At the DFT (PBE) level, the (11-20) surface of MgHgS2 (R3m) (6.2 Å film) shows a mean distance to the nearest neighbour of 2.433 Å, a distance between the film's outermost nuclei of 4.553 Å and a shortest distance between two atoms of 2.394 Å.
According to DFT (PBE), the (100) tetragonal SnP surface (5.8 Å film) has a mean distance to the nearest neighbour of 2.601 Å, a distance between the film's outermost nuclei of 3.736 Å and a shortest distance between two atoms of 2.574 Å.
At the DFT (PBEsol) level, the (001) C49 HfSi2 surface (Cmcm) (7.3 Å film) shows a mean distance to the nearest neighbour of 2.512 Å, a distance between the film's outermost nuclei of 5.701 Å and a shortest distance between two atoms of 2.388 Å.
According to DFT (PBEsol), the (100) C1 Ge4 Si5 surface (Imm2) (7.5 Å film) has a mean distance to the nearest neighbour of 2.178 Å, a distance between the film's outermost nuclei of 6.869 Å and a shortest distance between two atoms of 1.804 Å.
At the rev-vdW-DF2 level, a sheet of B2 In1 N3 (R-3c) (2 layers) shows a mean distance to the nearest neighbour of 1.568 Å, a height between the outermost atoms of 3.291 Å and a mean spacing of the layers of 3.162 Å.
According to DFT (PBEsol), the (100) surface of Hg2ZnSeTe2 (Imm2) (4.4 Å film) has a mean distance to the nearest neighbour of 2.572 Å, a distance between the film's outermost nuclei of 3.162 Å and a shortest distance between two atoms of 2.363 Å.
At the DFT (PBE) level, the (11-20) As2 Au1 Ba2 Pt1 surface (P-6m2) (6.7 Å film) shows a mean distance to the nearest neighbour of 2.760 Å, a distance between the film's outermost nuclei of 4.878 Å and a shortest distance between two atoms of 2.444 Å.
According to DFT (PBE), the (11-20) surface of MgCdZnO3 (P3m1) (9.4 Å film) has a mean distance to the nearest neighbour of 2.038 Å, a distance between the film's outermost nuclei of 8.320 Å and a shortest distance between two atoms of 1.880 Å.
According to DFT (r2SCAN), the (110) half-Heusler YPtSb surface (6.9 Å film) has a mean distance to the nearest neighbour of 2.764 Å, a distance between the film's outermost nuclei of 4.943 Å and a shortest distance between two atoms of 2.688 Å.
At the DFT (PBEsol) level, the (100) surface of AlB2N2P (Imm2) (5.3 Å film) shows a mean distance to the nearest neighbour of 1.622 Å, a distance between the film's outermost nuclei of 4.694 Å and a shortest distance between two atoms of 1.482 Å.
According to PBE+D3(BJ), a sheet of Pt1 S2 (P-3m1) (2 layers) has a mean distance to the nearest neighbour of 2.388 Å, a height between the outermost atoms of 7.258 Å and a mean spacing of the layers of 4.797 Å.
At the DFT (PBEsol) level, the (110) surface of chalcopyrite ZnSiAs2 (I-42d) (5.9 Å film) shows a mean distance to the nearest neighbour of 2.353 Å, a distance between the film's outermost nuclei of 4.679 Å and a shortest distance between two atoms of 2.271 Å.
At the DFT (PBEsol) level, the (001) rock-salt ScS surface (Fm-3m) (10.3 Å film) shows a mean distance to the nearest neighbour of 2.524 Å, a distance between the film's outermost nuclei of 8.059 Å and a shortest distance between two atoms of 2.460 Å.
According to DFT (r2SCAN), the (110) Heusler ScAu2In surface (4.7 Å film) has a mean distance to the nearest neighbour of 2.831 Å, a distance between the film's outermost nuclei of 2.798 Å and a shortest distance between two atoms of 2.769 Å.
At the DFT (PBEsol) level, the (010) Hf1 N1 Ti1 surface (Cmmm) (11.2 Å film) shows a mean distance to the nearest neighbour of 2.114 Å, a distance between the film's outermost nuclei of 10.34 Å and a shortest distance between two atoms of 2.068 Å.
At the DFT (PBEsol) level, the (110) Ag2 Co1 Cu1 surface (P4mm) (5.8 Å film) shows a mean distance to the nearest neighbour of 2.506 Å, a distance between the film's outermost nuclei of 4.213 Å and a shortest distance between two atoms of 2.350 Å.